DFT results

We ran transition-state theory on optB88-vdW//r2SCAN+rVV10 on the reaction Ru(cymene)(chd) → Ru(chd)* + cymene* (Ru(cymene)(chd) = (1,3-cyclohexadiene)(p-cymene)ruthenium) at a full inhibitor layer of acetylacetone (enol) (bound by Hacac → C5H7O2* + ½ H2; 3.4 per nm²), less one molecule per cell, on bare TiN(100) slab (1.78 nm² cell, gas at 10 Pa) (remark: not checked against measurements; from a constrained structure, not a true saddle; its electronic state is in doubt; with estimated vibrations) and found that its log10 of the surface reaction rate constant relative to the adsorbed state, k in s⁻¹, T = 250 °C is -37.0.
When the reaction AlH3(NMe3) → AlH3* + NMe3* (AlH3(NMe3) = trihydrido(trimethylamine)aluminium) at a full inhibitor layer of aniline (bound by aniline → C6H6N* + ½ H2; 5.4 per nm²) on bare Cu(111) (1.48 nm² cell, gas at 10 Pa) is calculated with transition-state theory on rev-vdW-DF2//r2SCAN+rVV10 (remark: not checked against measurements; a surface atom is drawn up, over an unknown barrier; an inhibitor lifts off the surface, over an unknown barrier; from a constrained structure, not a true saddle; includes a rearrangement of the surface; other bonds change too; with estimated vibrations), the Arrhenius Ea of the reaction from the adsorbed state at 250 °C is 2.23 eV, the log10 of the surface reaction rate constant relative to the adsorbed state, k in s⁻¹, T = 250 °C is -9.2 and the log10 of the fraction of impinging molecules that react at 250 °C is -23.7.